Crystal & Case & Method & Remark & O K-edge XANES peak energy (peak 5 of 5) [eV] \\
\hline
amorphous 3:1:1 indium-gallium-zinc oxide & O atom (neighbours Ga at 1.87 Å (which has 4 O), In at 2.18 Å (5 O), In at 2.26 Å (3 O), In at 2.34 Å (6 O); 2.45 Å from the defect) at an O vacancy (charge 0; the missing O was bonded to 2 In and 1 Ga; nearest metals In at 1.4 Å, Ga at 1.8 Å, In at 2.9 Å, In at 3.3 Å and Zn at 3.5 Å), 1 eV broadening, energies calibrated against the measured ZnO peak & LAK with a full core hole on r2SCAN geometries & such values missed their lab check; a learned potential made the glass; includes a lasting rearrangement of the glass & 546.4 \\